fcc Ir Σ3(112)[1-10] symmetrical tilt grain boundary with Nb solute, one solute atom per 0.72 nm² by r²SCAN (remark: not checked against measurements) -> surface segregation energy from a substitutional site in bulk Ir, solute at its most stable site on either fracture surface (negative if bound) -0.22 eV
W at the Ir(111)/3C-SiC(111) coincidence interface with Si-terminated SiC, one solute atom per 0.77 nm², matched at 4:3 surface cells, rotated by 30°, SiC strained by 1.9% and 1.9% by r²SCAN (remark: not checked against measurements; an idealized interface, with no sites tried inside the SiC; the conductor would break within itself first; includes a transfer of charge that parted faces wouldn't have) -> E_seg,FS (solute, bulk Ir substitutional site to SiC fracture surface, negative if bound) 3.72 eV
Mn-segregated Ir(111)/Ti(0001) coincidence interface, one solute atom per 1.02 nm², matched at 16:13 surface cells, rotated by 13.9°, Ti strained by 2.7% and 2.7% by r²SCAN (remark: not checked against measurements; an idealized interface, with no sites tried inside the Ti; the interface's composition is only metastable; a lower structure may exist; the conductor would break within itself first) -> surface segregation energy E_seg^surf relative to substitution in bulk Ir, solute on the Ir fracture surface (negative if bound) -0.28 eV